Computed values

## PtGe32Si31 (P-43m)
DFT-r2SCAN results
modulus of elasticity in shear: 43 GPa
modulus of elasticity in tension: 111 GPa

## monoclinic Ca3NiV12O32 (No. 12)
r2SCAN+U results
modulus of elasticity in shear: 43 GPa
modulus of elasticity in tension: 109 GPa

## monoclinic Ag16Hg7TiSn8Se8S24 (No. 8)
DFT-HSE06 results
theoretical E_g: 0.00 eV

## GeSiO4 (I-4)
DD-r2SCANH with spin-orbit coupling results
theoretical E_g: 9.63 eV

## orthorhombic ZnGaSnSb3 (No. 20)
r2SCAN+rVV10 results
incompressibility: 52 GPa

## monoclinic GdNiO2 (No. 11)
DFT-r2SCAN results
crystallographic density D_x: 6.60 g cm⁻³
energy relative to the most stable decomposition products: 212 meV per atom
crystal binding energy relative to isolated atoms: 5.99 eV/atom

## Na2Ba2Te2O9 (P63/mmc)
DFT-r2SCAN results
volume: 14.8 A^3/atom

## tetragonal Ag2BeSiS4 (No. 82), Co_i
the study of a defect (r2SCAN, against HSE06's band edges) results
defect formation energy at mid-gap under the most favorable growth conditions: 2.39 eV
interstitial formation energy at mid-gap (elemental reference): 1.89 eV